amorphous InGaZnO$_{4}$ quenched at 270 K/ps, O atom (bonded to 2 In, 1 Ga and 1 Zn; to 2 In and 1 Ga without the defect; 3.14 Å from the defect) at an O vacancy (charge +2; the missing O was bonded to 1 Ga and 2 Zn; nearest metals Ga at 2.0 Å, Ga at 3.0 Å, Zn at 3.0 Å, Zn at 3.0 Å and Ga at 3.1 Å) by HSE06 on r2SCAN geometries (remark: such values missed their lab check; a learned potential made the glass; includes a lasting rearrangement of the glass) -> ¹⁷O C_Q -3.13 MHz